(10-12) TB in WC (WC type) | RPBE (remark: not checked against measurements) | W_sep: 5.96 J m-2
the reaction Mo(C2H5)I3* → MoI3* + C2H5* on Mo(110) | rev-vdW-DF2 (remark: this method missed its lab check; the barrier may be too low, as DFT didn't follow the whole path) | E_a from the adsorbed reactant: 0.31 eV
perovskite modification of GdScO3, film orientation: (001), biaxial strain: -1%, space group: P21/m, axes: pseudocubic with a ≤ b, single domain, fixed strain, 0 K | GGA-PBEsol (remark: not checked against measurements) | out-of-plane dielectric constant between fields of ±1 MV/cm: 26.1 | through-thickness polarization induced by a 1 MV/cm field: 2.22 μC/cm2 | energy stored per unit volume at a through-thickness field of 1 MV/cm: 1.11 J/cm³
reaction Ti(N(CH3)2)2Cl* → Ti(N(CH3)2)2* + Cl* on Al-terminated Al3Ti(110) | optB88-vdW//rev-vdW-DF2 (remark: the same calculation in rev-vdW-DF2 missed its lab check) | E_a from the adsorbed reactant: 0.48 eV
clean α-Al2O3(0001) slab, N atom (in C6H18N3Zr; bonded to 2 C and Zr, and to Al of the surface; one of 2 alike) of reacted ZrCp(NMe2)3 (split into C6H18N3Zr (on Al and O) and C5H5 (on Al)), coverage = 0.73/nm2 | r2SCAN ΔSCF on r2SCAN+rVV10 geometries (remark: not checked against measurements; other products may be lower) | N 1s core-level shift relative to N bonded to 2 C and Zr in gas-phase ZrCp(NMe2)3: 0.86 eV | initial-state part of the N 1s shift (relative to N bonded to 2 C and Zr in gaseous ZrCp(NMe2)3): 1.34 eV | final-state (screening) part of the N 1s shift (relative to N bonded to 2 C and Zr in gaseous ZrCp(NMe2)3): -0.48 eV
clean Ge(001)-2×1 with −3.0% in-plane biaxial strain, reaction BH3(g) → BH2* + H* (dissociative adsorption) at the two atoms of one dimer (bare Ge and bare Ge), lateral cell area of 2.41 nm² | r2SCAN+rVV10 (remark: not checked against measurements; other bonds change too) | E(product) − E(separated reactants): -1.46 eV
fluorinated monoclinic ZrO2(-111), with 18.0 F per nm², ligand transfer F* + HI → I* + HF, which hands I to a top Zr atom (originally bonded to 5 F and 3 O), 1.33 nm² cell | HSE06-D3(BJ)//r2SCAN+rVV10 (remark: r2SCAN+rVV10 missed its lab check on barriers; a lower path may exist; the starting site has a lower form; the surface is metastable, as it has a lower form) | activation energy from the adsorbed state: 0.88 eV | transition-state energy vs. reactants at infinite separation: 0.41 eV | transition-state energy relative to the adsorbed products: 0.38 eV | overall activation energy with desorption included, taken as the largest climb from any state to a later one: 0.88 eV
O-deficient, N-doped tetragonal HfO2 (P42/nmc) with 3.12% N on anion sites and 1.56% compensating vacancies on O sites, pseudomorphic to the polar phase's (111) plane biaxially strained by -2%, adopting its own minimum-energy orientation, Hf32O61N2 cell | r2SCAN+rVV10 (remark: the tetragonal cell is distorted, and is tetragonal only on average) | ECN of Hf: 6.5 | average bond length l_av of Hf: 2.129 angstrom | ECN of O: 3.3 | average bond length l_av of O: 2.130 angstrom | ECN of N: 3.8 | average bond length l_av of N: 2.144 angstrom
nitrogen incorporated at one Al lattice site 2.3 Å beneath the Al-terminated (001) surface of CuAl2 (θ), nitrogen relaxes away from the ideal site | rev-vdW-DF2 (remark: metastable, as a structure with a displaced host atom lies lower) | height of N relative to the top atomic plane of the clean surface: -3.74 angstrom | N displacement from the ideal lattice site: 1.75 angstrom | closest nitrogen–aluminum contact distance: 1.88 angstrom | Bader charge of the nitrogen atom: -2.35 e | maximum relaxation distance of any host atom: 0.82 angstrom
gaseous dicarbonyl(cyclopentadienyl)(ethyl)ruthenium (RuCpEt(CO)2), O atom (bonded to C; one of 2 alike), free gas-phase molecule | HSE06 ΔSCF on r2SCAN+rVV10 geometries (remark: its lab check passed, but lacked some of these elements) | O 1s binding energy (referenced to the vacuum level, calibrated to one measured line): 538.85 eV | O 1s binding energy shift relative to O bonded to 2 H in gas-phase H2O: -1.05 eV
(110) twin boundary in MnP-type NiSi with interstitial carbon, areal solute density 1.47 atoms/nm² | r²SCAN | nearest-neighbor C-Si distance (shortest): 1.84 angstrom | nearest-neighbor C-Ni distance (shortest): 1.96 angstrom | Bader partial charge on the C solute: -2.33 e | solute-induced expansion normal to the boundary (relative to the clean boundary): 0.10 angstrom
bare Cu(111) surface, reaction MoO2Cl2 → MoO2Cl* + Cl* at a full inhibitor layer of acetic acid (bound by AcOH → C2H3O2* + ½ H2; 6.7 per nm²), slab cell with a surface area of 1.48 nm² | optB88-vdW//r2SCAN+rVV10 (remark: not checked against measurements; the inhibitors move aside, over an unknown barrier) | energy of the adsorbed products relative to the separated reactants: -0.79 eV
amorphous InGaZnO4, O atom (bonded to 1 In, 1 Ga and 2 Zn; to 1 In, 1 Ga and 1 Zn without the defect; 3.62 Å from the defect) at an O vacancy (charge 0; the missing O was bonded to 1 In, 1 Ga and 1 Zn; nearest metals In at 1.8 Å, Zn at 1.9 Å, Ga at 2.3 Å, In at 2.9 Å and In at 3.5 Å) | r²SCAN (remark: not checked against measurements; a learned potential made the glass; with the core hole its sign may differ) | initial-state O 1s core-level binding energy shift relative to the O average in the defect-free film: 0.35 eV | initial-state O 1s core-level binding energy shift relative to the same atom in the defect-free structure: 0.08 eV
Ir(111) with 3.9×10¹⁴ cm⁻² O adsorbed on the terrace, etch step *IrO + *O → IrO2(g) (the Ir is an adatom, and takes O from the terrace), A = 1.02 nm² per surface cell | rev-vdW-DF2//r2SCAN+rVV10 (remark: not checked against measurements; the open-shell product is less sure) | ΔE to the separated products: 3.63 eV | energy of the desorbed gaseous product relative to its adsorbed state: 3.37 eV
the aqueous equilibrium [Co(C3H3O4)(H2O)5]⁺ ⇌ [Co(C3H2O4)(H2O)4] + H2O + H⁺, ligand, in any protonation state: malonate | r2SCAN-D4/SMD//B3LYP-D4 with no outer waters and a literature proton hydration energy (remark: the same calculation in ωB97M-V/SMD missed its lab check; the method's mean absolute error on like measurements is 4.0 log units) | dissociation constant (pKa, 25 °C): 3.2
amorphous phase of In-Ga-Zn-O with 1:3:2 cation stoichiometry, Ga atom (bonded to 4 O; 3.70 Å from the defect) at an O vacancy holding one H (charge +1; as H on metal; the missing O was bonded to 2 In, 1 Ga and 1 Zn; nearest metals In at 2.1 Å, In at 2.2 Å, Ga at 2.2 Å, Zn at 2.6 Å and Zn at 3.6 Å) | HSE06 on r2SCAN geometries (remark: such values missed their lab check; a learned potential made the glass) | ⁷¹Ga quadrupole coupling constant (C_Q): 10.2 MHz